Simulation summary

With r2SCAN+rVV10, we obtain for Cu(111) under 1.5% of biaxial tension a Cu d-band center relative to E_F, topmost layer of -2.58 eV.